First-principles data

Q: What does r²SCAN+D3(BJ) give for Sn on the Ga site (Sn(Ga)) in InGaSeTe (space group P-6m2, #187) (at a (0001) biaxial strain of -0.5% (ordered structure's axes), site fraction 1/8) (remark: doubtful: the moment doesn't fit the electron count, so bands are partly filled on this k-mesh)?
A: The net magnetic moment of the simulation cell (spin only) is 0.667 μB and the largest local spin magnetic moment μ_spin is 0.112 μB.

Task: estimate the PBE result for Fe on the Ga site (Fe(Ga)) in zinc blende gallium nitride (space group F-43m, #216) (1/16 substitution).
Answer: net magnetic moment of the simulation cell (spin only) 5 μB and largest local spin magnetic moment μ_spin 3.842 μB

Q: What does r²SCAN give for In on the Mn site (In(Mn)) in β-manganese pyrovanadate (space group C2/m, #12) (1/6 substitution) (remark: not the ground state)?
A: The net magnetic moment of the simulation cell (spin only) is 26 μB and the largest local spin magnetic moment μ_spin is 3.966 μB.

Task: estimate the HSE06 result for Sb substituting for Se in CdHg2SeTe2 (space group P3m1) (1 in 4) (remark: doubtful).
Answer: net magnetic moment of the simulation cell (spin only) 0.000 μB and largest local spin magnetic moment μ_spin 0.000 μB